Calculated properties

Calculations on the (110) surface of ZrNb3C2N2 (P4/mmm) (6.7 Å film) with PBEsol yield a specific surface energy of 1.6 J/m^2. Calculations on SrCaHfBiO6 (Cm) with PBEsol yield a formation energy from the elements of -2.7 eV per atom. Calculations on BeZnGe2As4 (I-4) with PBEsol yield a unit cell dimension a of 5.516 Å, a unit cell dimension c of 11.04 Å, a theoretical density of 5.133 g/cm³, an average nearest-neighbor distance ⟨d_NN⟩ of 2.326 Å and an average distance from Ge to its 4 nearest neighbors of 2.445 Å. Calculations on Rh2Pd13 (P-1) with PBEsol (remark: without LO-TO splitting) yield a highest optical phonon frequency at Γ of 227 1/cm. With r2SCAN+SOC, we obtain for N(B) in Sc2Rh5ZnB2 (P4/mbm) (substitution level 1/8) (remark: doubtful: it includes the strain energy of another functional's geometry) an energy of substitution of 2.6 eV. With HSE06, we obtain for In substituting for Sn in YScPd4Sn2 (R-3m) (1 in 8) a density of states N(E) averaged over approximately E_F ± 0.4 eV of 0.376 states/eV per atom. With BEEF-vdW, we obtain for In4Cu4Bi3Sb (P-43m) (remark: doubtful) a density of states N(E) averaged over approximately E_F ± 0.4 eV of 0.519 states/eV per atom. Calculations on Pb(Ti) in 1T-TiSe2 (substitution level 1/9) with vdW-DF-C09 (remark: doubtful: it includes the strain energy of another functional's geometry) yield an energy of substitution of 4.2 eV. Calculations on L12 TiPd3 (Pm-3m) with r2SCAN-L (remark: doubtful: the average over energy may be far from the value at the Fermi level itself, and can even change the other way) yield a density of states N(E) averaged over approximately E_F ± 0.4 eV of 0.909 states/eV per atom. Calculations on neutral Mg(Y) in Mg3YZn3 (P6_3/m) (28 atoms per supercell) with HSE06 yield a density of states N(E) averaged over approximately E_F ± 0.4 eV of 0.342 states/eV per atom. With r²SCAN, we obtain for Si(O) in tetragonal BaO2 (substitution level 1/16) an energy of substitution of 4.1 eV. Calculations on neutral V(Ge) in CoGeTe (Pbca) (24 atoms per supercell) with PBEsol+DMFT yield a maximum long-time d-shell magnetic moment in the paramagnetic phase of 0.921 Bohr magnetons and a maximum short-time (τ = 0) d-shell moment of 1.570 Bohr magnetons. With HSE06, we obtain for rhombohedral perovskite KNbO3 a computed widest band gap in the vicinity of the Fermi level of 3.677 eV and a computed energy gap between occupied and unoccupied states of 3.677 eV. Calculations on neutral V(H) (site 1 of 3) in CsB3H8 (Cmcm) (72-atom supercell, referenced to the pure elements) with LDA (remark: doubtful: it includes the strain energy of another functional's geometry) yield a defect formation enthalpy ΔH_f of 2.0 eV. Calculations on the (11-20) facet of FeIr2Pd (R3m) (film thickness 6.7 Å) with r²SCAN yield a specific surface energy of 2.3 J/m^2. With PBEsol, we obtain for Pt(Pd) in Hf4IrPd (P4/mcc) (substitution level 1/4) an energy of substitution of -0.9 eV. Calculations on LaCuGa3 (Fmm2) with MACE-MPA-0 (machine-learned potential) yield an incompressibility of 71 GPa. Calculations on Sr2CuPAs (Cmc2_1) with PBEsol yield a density of states N(E) averaged over approximately E_F ± 0.4 eV of 0.525 states/eV per atom. Calculations on the (001) facet of YVGe (P4/nmm) (film thickness 7.6 Å) with r2SCAN+D3(BJ) yield a specific surface energy of 1.2 J/m^2. With r²SCAN, we obtain for the (001) surface of MnCu2Zn6 (C2/m) (11.3 Å film) (remark: not the ground state) a density of states N(E) averaged over approximately E_F ± 0.2 eV of 0.388 states/eV per atom and a maximum site-projected spin moment of 3.829 Bohr magnetons. Calculations on Cd(Sc) in thortveitite-type Sc2Ge2O7 (substitution level 1/6) with r2SCAN+D3(BJ)-ATM yield a net magnetic moment of the simulation cell (spin only) of 1 Bohr magnetons and a maximum site-projected spin moment of 0.155 Bohr magnetons. Calculations on ordered In0.5Ga0.5Se0.625Te0.375 (Pm) with r2SCAN+D3(BJ) yield a unit cell dimension a of 6.962 Å, a unit-cell parameter b of 4.008 Å and a unit cell dimension c of 16.86 Å. With PET-OMat-S (machine-learned potential), we obtain for MnNi3Ga (C2/c) a Voigt–Reuss–Hill shear modulus of 68.06 GPa, a Young's modulus E in the Hill approximation of 176.2 GPa, a Poisson's ratio (Voigt–Reuss–Hill average) of 0.294, a longitudinal sound speed in the polycrystalline material of 5.231 km/s, a transverse sound velocity v_t of the polycrystalline aggregate of 2.824 km/s and a θ_D from the mean sound velocity of 413.4 K. Calculations on Cl(Se) (next to 4 Zn) in ordered Hg0.25Zn0.75S0.25Se0.75 (P1) (substitution level 1/12) with TM yield a computed widest band gap in the vicinity of the Fermi level of 0.668 eV and a computed energy gap between occupied and unoccupied states of 0.000 eV.